Simulation summary

Formula & Space group & Method & Magnetization M [μB/atom] \\
\hline
CsCd$_{2}$As$_{2}$ & I4/mmm & DFT (r2SCAN) & 0.0 \\
CaSi2B2O8 & Pnma & DFT (r2SCAN) & 0.0 \\
TiAu$_{2}$Zn & Fm-3m & DFT (PBE) & 0.0 \\
LaIrB & I4$_{1}$md & DFT (PBE) & 0.0 \\
LuTeCl & Cmcm & HSE06+D3 & 0.0 \\
RaPtSb & P-6m2 & DFT (PBEsol) & 0.0 \\
AuThN & P4/nmm & DFT (r2SCAN) & 0.0 \\
CaNiCuP$_{2}$ & I-4m2 & DFT (r2SCAN) & 0.0 \\